aqueous reaction H2O2 + H15FOSi10 (SMILES O[Si]1(F)[SiH]2[SiH2][SiH]3[SiH2][SiH]([SiH2]2)[SiH2][SiH]1[SiH2]3) → H2O + H15FO2Si10 (SMILES O[Si]1(F)O[SiH]2[SiH2][SiH]3[SiH2][SiH]([SiH2]2)[SiH2][SiH]1[SiH2]3), un-ionized molecules at 1 M in pure water, without explicit solvation; ωB97M-V/C-PCM//B3LYP-D4 (remark: checked against only a few measurements); ΔrG(25 °C) -519.0 kJ/mol
reaction of H3PO4 with SiF(OH)2(NHSiH3) in aqueous solution to form SiH3(NH2) and SiF(OH)2(OP(O)(OH)2), un-ionized molecules at 1 M in pure water, without explicit solvation; ωB97M-V/C-PCM//B3LYP-D4 (remark: checked against only a few measurements); ΔrG(25 °C) -25.5 kJ/mol
reaction NH2OH + Si(OH)4 → Si(OH)3(ONH2) + H2O in aqueous solution, un-ionized molecules at 1 M in pure water, without explicit solvation; DLPNO-CCSD(T)/CBS//B3LYP-D4 plus ωB97M-V/SMD solvation (remark: checked against only a few measurements); ΔrG(25 °C) 12.8 kJ/mol
the aqueous reaction HF + H16Si10 (SMILES [SiH2]1[SiH]2[SiH2][SiH]3[SiH2][SiH]1[SiH2][SiH]([SiH2]2)[SiH2]3) → H15FSi10 (SMILES F[SiH]1[SiH]2[SiH2][SiH]3[SiH2][SiH]([SiH2]2)[SiH2][SiH]1[SiH2]3) + H2, undissociated molecules at 1 mol/L in pure water, no explicit solvent; ωB97M-V/C-PCM//B3LYP-D4 (remark: checked against only a few measurements); ΔrG(25 °C) -79.5 kJ/mol
reaction NH2OH + SiH(OSiH3)3 → Si(ONH2)(OSiH3)3 + H2 in aqueous solution, un-ionized molecules at 1 M in pure water, without explicit solvation; LC-ωPBE-D3(BJ)/SMD//B3LYP-D4 (remark: checked against only a few measurements); ΔrG(25 °C) -67.6 kJ/mol
the aqueous reaction H2O + SiF3(OP(O)(OH)2) → H3PO4 + SiF3(OH), undissociated molecules at 1 mol/L in pure water, no explicit solvent; LC-ωPBE-D3(BJ)/SMD//B3LYP-D4 (remark: checked against only a few measurements); ΔrG(25 °C) -23.0 kJ/mol
reaction SiF3(SiH3) + H2O → SiF3(OH) + SiH4 in aqueous solution, un-ionized molecules at 1 M in pure water, without explicit solvation; r²SCAN-D4/SMD//B3LYP-D4 (remark: checked against only a few measurements); ΔrG(25 °C) -118.1 kJ/mol
transformation of Hf(OH)3(OHf(OH)3) into S(O)2(OH)(OHf(OH)3) by aqueous H2SO4 with Hf(OH)4 as the by-product, un-ionized molecules at 1 M in pure water, without explicit solvation; LC-ωPBE-D3(BJ)/SMD//B3LYP-D4 (remark: checked against only a few measurements); ΔrG(25 °C) -36.6 kJ/mol
the aqueous reaction H2O2 + Al(OH)2(NHAl(OH)2(H2O))(H2O) → Al(OH)2(OOH)(H2O) + Al(OH)2(NH2)(H2O), undissociated molecules at 1 mol/L in pure water, no explicit solvent; ωB97M-V/SMD//B3LYP-D4 (remark: checked against only a few measurements); ΔrG(25 °C) -21.0 kJ/mol; ΔE_elec of reaction -9.9 kJ/mol
the aqueous reaction HF + In(OH)2(OGa(OH)2(H2O))(H2O) → Ga(OH)3(H2O) + InF(OH)2(H2O), undissociated molecules at 1 mol/L in pure water, no explicit solvent; ωB97M-V/SMD//B3LYP-D4 (remark: checked against only a few measurements; the continuum hydrates HF too weakly); ΔrG(25 °C) -8.8 kJ/mol; ΔE_elec of reaction 20.1 kJ/mol
reaction H2O + Mo(O)2(OH)(OMo(O)2(OH)) → 2 Mo(O)2(OH)2 in aqueous solution, un-ionized molecules at 1 M in pure water, without explicit solvation; DLPNO-CCSD(T)/CBS//B3LYP-D4 plus ωB97M-V/SMD solvation (remark: checked against only a few measurements); ΔrG(25 °C) 15.6 kJ/mol
reaction H2O2 + SiH(OH)(SiH3)(OSiH3) → H2O + Si(OH)2(SiH3)(OSiH3) in aqueous solution, un-ionized molecules at 1 M in pure water, without explicit solvation; ωB97M-V/C-PCM//B3LYP-D4 (remark: checked against only a few measurements); ΔrG(25 °C) -447.9 kJ/mol